First-principles data

When C15 ZrV$_{2}$ (lattice parameters set to ZrMo$_{2}$ values) is calculated with PBE+rVV10L, the density of states N(E) averaged over approximately E$_{F}$ ± 0.2 eV is 2.661 states/eV per atom.
We ran GGA-PBEsol on Ti$_{2}$Zr$_{2}$MoC$_{5}$ (space group R3m, no. 160) (under biaxial strain of +3% in the (0001) plane, other dimensions fixed) and found that its density of states N(E) averaged over approximately E$_{F}$ ± 0.2 eV is 0.287 states/eV per atom, its strain energy is 37.03 meV atom⁻¹ and its average in-plane normal stress (+ tensile, − compressive) is 16.81 GPa.
We ran optB88-vdW on NbAg (space group P4/mmm, no. 123) (+1.5% equibiaxial strain in (001)) and found that its density of states N(E) averaged over approximately E$_{F}$ ± 0.2 eV is 0.991 states/eV per atom and its average Fermi velocity is 5.230 10⁵ m/s.
We ran AM05 on CuO (space group P4$_{2}$/mmc, no. 131) and found that its density of states N(E) averaged over approximately E$_{F}$ ± 0.2 eV is 0.548 states/eV per atom and its average Fermi velocity is 3.029 10⁵ m/s.
We ran WC on Ti3Zn (space group Pmm2) (+1.5% biaxial strain in the (001) plane) and found that its density of states N(E) averaged over approximately E$_{F}$ ± 0.2 eV is 1.045 states/eV per atom, its average Fermi velocity is 1.464 10⁵ m/s, its strain energy is 4.281 meV atom⁻¹ and its average in-plane normal stress (+ tensile, − compressive) is 2.847 GPa.
We ran GGA-PBE on SiSn (space group P3m1, no. 156) (+2% equibiaxial strain in (11$\bar{2}$0)) and found that its density of states N(E) averaged over approximately E$_{F}$ ± 0.2 eV is 0.179 states/eV per atom, its strain energy is 7.079 meV atom⁻¹ and its average in-plane normal stress (+ tensile, − compressive) is 1.964 GPa.
When NbWO$_{5}$ (space group I4mm, no. 107) (P = 20 GPa) is calculated with GGA-PBE, the density of states N(E) averaged over approximately E$_{F}$ ± 0.2 eV is 0.175 states/eV per atom.
We ran GGA-PBEsol on W$_{2}$MoSi$_{6}$ (space group Fmmm, no. 69) (uniaxial [001] strain of +1.5%, laterally clamped) and found that its density of states N(E) averaged over approximately E$_{F}$ ± 0.2 eV is 0.082 states/eV per atom, its strain energy is 4.503 meV atom⁻¹ and its σ$_{uniaxial}$ (tensile > 0) is 7.059 GPa.
When rock-salt VH is calculated with GGA-PBE, the density of states N(E) averaged over approximately E$_{F}$ ± 0.2 eV is 0.808 states/eV per atom and the average Fermi velocity is 2.943 10⁵ m/s.
When WP (space group P6$_{3}$/mmc, no. 194) (P = 10 GPa) is calculated with WC, the density of states N(E) averaged over approximately E$_{F}$ ± 0.2 eV is 0.366 states/eV per atom.
We ran GGA-PBEsol on Ti$_{4}$CdAlC$_{2}$ (space group P$\bar{6}$m2, no. 187) (+1.6% equibiaxial strain in (10$\bar{1}$0)) and found that its density of states N(E) averaged over approximately E$_{F}$ ± 0.2 eV is 0.531 states/eV per atom, its strain energy is 6.138 meV atom⁻¹ and its average in-plane normal stress (+ tensile, − compressive) is 4.413 GPa.
We ran GGA-PBE on Mn$_{3}$IrN (space group Pm$\bar{3}$m, no. 221) (-0.5% equibiaxial strain in (001)) (remark: doubtful) and found that its density of states N(E) averaged over approximately E$_{F}$ ± 0.2 eV is 1.308 states/eV per atom, its strain energy is 0.648 meV atom⁻¹ and its average in-plane normal stress (+ tensile, − compressive) is -2.754 GPa.
We ran GGA-PBE on Cu$_{2}$PbGeO$_{4}$ (space group P$\bar{3}$m1, no. 164) and found that its density of states N(E) averaged over approximately E$_{F}$ ± 0.2 eV is 0.387 states/eV per atom.
We ran DFT-LDA on WC-type ZrTe (+1.5% equibiaxial strain in (0001)) (remark: doubtful) and found that its density of states N(E) averaged over approximately E$_{F}$ ± 0.2 eV is 0.169 states/eV per atom.
When ZrN (space group Fm$\bar{3}$m, no. 225) (lattice parameters set to TiN values) is calculated with DFT-LDA, the density of states N(E) averaged over approximately E$_{F}$ ± 0.2 eV is 0.247 states/eV per atom, the average Fermi velocity is 12.68 10⁵ m/s, the modulus of rigidity (Hill average) is 269.1 GPa, the polycrystalline Young's modulus (Hill) is 717.6 GPa, the stiffness matrix element C11 is 1620 GPa and the stiffness matrix element C12 is 267.6 GPa. As measured, unstrained ZrN (fcc, Fm-3m) has a Young's modulus of 510 GPa. As measured, unstrained ZrN (rock salt, Fm-3m) has a shear modulus of 153 GPa (average shear modulus).
When B2 RuAl (space group Pm-3m) is calculated with r²SCAN, the density of states N(E) averaged over approximately E$_{F}$ ± 0.2 eV is 0.746 states/eV per atom and the average Fermi velocity is 5.871 10⁵ m/s.
We ran GGA-PBE on Ti$_{5}$C$_{2}$N$_{3}$ (space group R$\bar{3}$m, no. 166) and found that its density of states N(E) averaged over approximately E$_{F}$ ± 0.2 eV is 0.337 states/eV per atom.
When TiRu$_{3}$Al$_{6}$ (space group Amm2, no. 38) (P = 10 GPa) is calculated with r²SCAN, the density of states N(E) averaged over approximately E$_{F}$ ± 0.2 eV is 0.327 states/eV per atom.
We ran GGA-PBE on TaAl$_{2}$ (space group P6/mmm, no. 191) and found that its density of states N(E) averaged over approximately E$_{F}$ ± 0.2 eV is 0.661 states/eV per atom, its average Fermi velocity is 3.944 10⁵ m/s, its polarization-averaged intraband plasma energy is 4.782 eV, its ħω_p,ab is 4.645 eV, its Drude plasma frequency for light polarized along c is 5.043 eV and its orientation-averaged ρλ product is 10.72 10⁻¹⁶ Ω m².
We ran rVV10 on NbS$_{2}$ (space group P6$_{3}$/mmc, no. 194) (lattice parameters set to NbSe$_{2}$ values) and found that its density of states N(E) averaged over approximately E$_{F}$ ± 0.2 eV is 1.097 states/eV per atom, its modulus of rigidity (Hill average) is 15.35 GPa, its polycrystalline Young's modulus (Hill) is 37.16 GPa, its stiffness matrix element C11 is 119.1 GPa, its stiffness matrix element C12 is 40.75 GPa and its stiffness matrix element C13 is -2.27 GPa.
We ran LAK on VCoAg (space group Imm2, no. 44) (+3% equibiaxial strain in (001)) (remark: doubtful) and found that its density of states N(E) averaged over approximately E$_{F}$ ± 0.2 eV is 0.847 states/eV per atom and its average Fermi velocity is 2.021 10⁵ m/s.
We ran vdW-DF-C09 on Zr$_{6}$FeTe$_{2}$ (space group P$\bar{6}$2m, no. 189) (+1.5% equibiaxial strain in (0001)) and found that its density of states N(E) averaged over approximately E$_{F}$ ± 0.2 eV is 0.758 states/eV per atom.
We ran TPSS on γ-CuTi-type TiAg (uniaxial [100] strain of +1.5%, laterally clamped) and found that its density of states N(E) averaged over approximately E$_{F}$ ± 0.2 eV is 0.451 states/eV per atom, its average Fermi velocity is 4.133 10⁵ m/s, its strain energy is 2.168 meV atom⁻¹ and its σ$_{uniaxial}$ (tensile > 0) is 3.080 GPa.
We ran vdW-DF on SnMoTe$_{4}$ (space group P2/m, no. 10) and found that its density of states N(E) averaged over approximately E$_{F}$ ± 0.2 eV is 0.713 states/eV per atom.
When a sheet of VNI is calculated with PW91, the density of states N(E) averaged over approximately E$_{F}$ ± 0.2 eV is 1.011 states/eV per atom.
We ran GGA-PBEsol on a sheet of TaSnSe$_{2}$S$_{2}$ and found that its density of states N(E) averaged over approximately E$_{F}$ ± 0.2 eV is 0.369 states/eV per atom.
We ran DFT-LDA on MnFePdNi$_{5}$ (space group P4/mmm, no. 123) (remark: doubtful) and found that its density of states N(E) averaged over approximately E$_{F}$ ± 0.2 eV is 0.781 states/eV per atom and its degree of spin polarisation around E$_{F}$ is -29.79 %.
When NaSn$_{2}$As$_{2}$ (space group R$\bar{3}$m, no. 166) is calculated with r²SCAN+rVV10, the density of states N(E) averaged over approximately E$_{F}$ ± 0.2 eV is 0.288 states/eV per atom.
When SiPdGe (space group P31m, no. 157) is calculated with GGA-PBE, the density of states N(E) averaged over approximately E$_{F}$ ± 0.2 eV is 0.392 states/eV per atom.
We ran r²SCAN+D3(BJ) on Sn2GeSi (space group Pmm2) (+0.5% biaxial strain in the (001) plane) and found that its density of states N(E) averaged over approximately E$_{F}$ ± 0.2 eV is 0.033 states/eV per atom, its strain energy is 0.423 meV atom⁻¹ and its average in-plane normal stress (+ tensile, − compressive) is 0.502 GPa.
When MoVS$_{2}$Se$_{2}$ (space group P$\bar{6}$m2, no. 187) (under biaxial strain of +1.5% in the (0001) plane, other dimensions fixed) is calculated with PBE+rVV10L, the density of states N(E) averaged over approximately E$_{F}$ ± 0.2 eV is 0.410 states/eV per atom, the degree of spin polarisation around E$_{F}$ is -52.32 % and the largest local magnetic moment (spin contribution) is 0.684 μ_B.
We ran LAK on HfTa4C5 (space group Immm) (+1% uniaxial strain along [001]) and found that its density of states N(E) averaged over approximately E$_{F}$ ± 0.2 eV is 0.249 states/eV per atom.